Simulation summary

When RuLa (space group P6$_3$/mmc, no. 194) is calculated with HISS, the calculated band gap is 0.00 eV.
We ran r²SCAN+D3(BJ) on a neutral W vacancy defect ($\mathrm{Vac_{W}}$) (next to 2 S and 4 Se) in W$_2$Nb$_2$S$_3$Se$_5$ (space group Pm, no. 6) (24-atom cell, from the pure elements) and found that its defect formation energy is 4.15 eV.